ScFeC2 (P4/nmm) by r²SCAN+DMFT at 600 K with a fixed double counting, paramagnetic, with an assumed rate for phonons (remark: with mostly assumed scattering) → DFT+DMFT thermopower S(600 K) 20.2 μV K⁻¹
TaMn<sub>3</sub>Ni<sub>12</sub> (Im-3m, cubic), double counting: fixed, bands: r2scan, kelvin: 600 by r²SCAN+DMFT at 600 K with a fixed double counting, paramagnetic, with an assumed rate for phonons (remark: sensitive to the assumed scattering) → DFT+DMFT thermopower S(600 K) 28.7 μV K⁻¹
Fe<sub>2</sub>Ni<sub>9</sub>Sb (P-3m1, trigonal), double counting: fixed, bands: r2scan, kelvin: 600 by r²SCAN+DMFT at 600 K with a fixed double counting, paramagnetic, with an assumed rate for phonons (remark: sensitive to the assumed scattering) → DFT+DMFT thermopower S(600 K) 15.4 μV K⁻¹
β-FeB (Pnma) by r²SCAN+DMFT at 600 K with a fixed double counting, paramagnetic, with an assumed rate for phonons → DFT+DMFT thermopower S(600 K) 22.9 μV K⁻¹
Ba3InRu2O9 (P63/mmc) by r²SCAN+DMFT at 600 K, paramagnetic, with an assumed rate for phonons (remark: sensitive to the assumed scattering) → DFT+DMFT thermopower S(600 K) -83.1 μV K⁻¹